Computed values

Within PBE, ThPt$_2$ (P6/mmm, No. 191) is found to have a mass per unit volume of 15.59 g/cc, an energy above the convex hull of competing phases of 239 meV/atom, a cohesive energy E$_c$ of 6.78 eV atom⁻¹ and a D(E$_F$) of 1.20 per eV per atom. Within r²SCAN+rVV10, Rb2PdTe2 (Immm) is found to have a mass per unit volume of 4.79 g/cc, an energy above the convex hull of competing phases of 43 meV/atom and a cohesive energy E$_c$ of 3.12 eV atom⁻¹. Na2(NO3)Cl (Pnma) was studied in r²SCAN+rVV10, where its mass per unit volume equals 2.29 g/cc, its energy above the convex hull of competing phases equals 17 meV/atom and its cohesive energy E$_c$ equals 3.76 eV atom⁻¹. Ca$_5$Ge$_5$H$_2$Br$_{14}$ (P3m1, No. 156) was studied in vdW-DF-cx, where its mass per unit volume equals 3.65 g/cc and its energy above the convex hull of competing phases equals 44 meV/atom. ThNiAl (P$\bar{6}$2m, No. 189) was studied in r²SCAN, where its mass per unit volume equals 9.10 g/cc, its energy above the convex hull of competing phases equals -55 meV/atom, its cohesive energy E$_c$ equals 5.33 eV atom⁻¹ and its D(E$_F$) equals 0.37 per eV per atom. Rb$_2$KGe$_3$Cl$_9$ (P3c1, No. 158) was studied in r²SCAN+rVV10, where its mass per unit volume equals 2.83 g/cc, its energy above the convex hull of competing phases equals 30 meV/atom and its cohesive energy E$_c$ equals 3.30 eV atom⁻¹. Pb$_3$Bi$_2$Te$_6$ (R$\bar{3}$m, No. 166) was studied in r²SCAN+rVV10, where its mass per unit volume equals 7.90 g/cc, its energy above the convex hull of competing phases equals 4 meV/atom and its cohesive energy E$_c$ equals 3.06 eV atom⁻¹. Hg$_2$SnF$_4$ (I4/mmm, No. 139) was studied in r²SCAN, where its mass per unit volume equals 6.06 g/cc, its energy above the convex hull of competing phases equals 73 meV/atom, its cohesive energy E$_c$ equals 2.93 eV atom⁻¹ and its D(E$_F$) equals 0.09 per eV per atom. Within r²SCAN, T′-La$_2$PdO$_4$ is found to have a mass per unit volume of 7.16 g/cc, an energy above the convex hull of competing phases of 43 meV/atom, a cohesive energy E$_c$ of 6.15 eV atom⁻¹ and a D(E$_F$) of 0.39 per eV per atom. Experiment gives it a density of 7.177 g/cm³ (powder, X-ray). Within r²SCAN+rVV10, orthorhombic KPdAgAs2 (potassium palladium silver arsenide) (#63) is found to have a mass per unit volume of 6.09 g/cc, an energy above the convex hull of competing phases of 109 meV/atom, a cohesive energy E$_c$ of 3.24 eV atom⁻¹ and a D(E$_F$) of 0.09 per eV per atom. Within r²SCAN+rVV10, KGe$_2$SbTe$_4$ (C2/m, No. 12) is found to have a mass per unit volume of 5.33 g/cc, an energy above the convex hull of competing phases of 44 meV/atom and a cohesive energy E$_c$ of 3.03 eV atom⁻¹. BiGaO$_3$ (Cm, No. 8) was studied in r²SCAN, where its mass per unit volume equals 8.33 g/cc, its energy above the convex hull of competing phases equals 28 meV/atom and its cohesive energy E$_c$ equals 4.40 eV atom⁻¹. Within r²SCAN, Y$_2$RhB$_6$ (Pmma, No. 51) is found to have a mass per unit volume of 5.90 g/cc, an energy above the convex hull of competing phases of 53 meV/atom, a cohesive energy E$_c$ of 6.31 eV atom⁻¹ and a D(E$_F$) of 0.34 per eV per atom. Ca3CrN3 (P63/m) was studied in r²SCAN+rVV10, where its mass per unit volume equals 3.16 g/cc, its energy above the convex hull of competing phases equals 34 meV/atom, its cohesive energy E$_c$ equals 4.64 eV atom⁻¹ and its D(E$_F$) equals 0.29 per eV per atom. Within r²SCAN+D4, AlTeBr3Cl4 (P-3) is found to have a mass per unit volume of 3.14 g/cc and an energy above the convex hull of competing phases of 21 meV/atom. Within r²SCAN+rVV10, Nb2CS2 (R-3m) is found to have a mass per unit volume of 5.45 g/cc, an energy above the convex hull of competing phases of 36 meV/atom, a cohesive energy E$_c$ of 6.51 eV atom⁻¹ and a D(E$_F$) of 0.32 per eV per atom.